First-principles data

[RPBE] interstitial F at the (11-21) twin boundary in WC-type TaN, one solute atom per 0.66 nm² (remark: not checked against measurements): minimum segregation energy over all sites, referenced to an interstitial site in bulk TaN (negative = attractive) = -1.35 eV